First-principles data

r²SCAN+D3(BJ) run on ilmenite-type cadmium metastannate, neutral interstitial cadmium (Cd_i), 40-atom simulation cell finished: computed widest gap near the Fermi level = 1.483 eV, computed gap between filled and empty levels = 0.000 eV; vs lab value: undoped CdSnO3 (ilmenite, R-3): band gap 3.07 eV
DFT (PBEsol) run on InGaS3 (space group Cc) finished: median energy of the optical transitions = 5.453 eV